The oxygen vacancy in rutile tin dioxide (charge 0, atom: Sn with 5 O at 2.06 to 2.07 Å, 2.0 Å from the defect) was studied in PBEsol ΔSCF on r2SCAN geometries (remark: such values missed their lab check, which had only other elements; less sure, as charge may have moved towards the hole), where its E_B(Sn 3d) − E_B(Sn 3d, perfect crystal) equals -0.17 eV.